Simulation summary

Within r²SCAN+rVV10, Ni3Rb2Te4 in Fmmm, #69 is found to have an average Bader volume of Rb of 28.5 Å^3, an average Bader volume of Ni of 16.8 Å^3 and an average Bader volume of Te of 37.2 Å^3.
Within r2SCAN, Ga3La2Si in P-6m2, #187 is found to have an average Bader volume of La of 23.8 Å^3, an average Bader volume of Ga of 22.4 Å^3 and an average Bader volume of Si of 24.3 Å^3.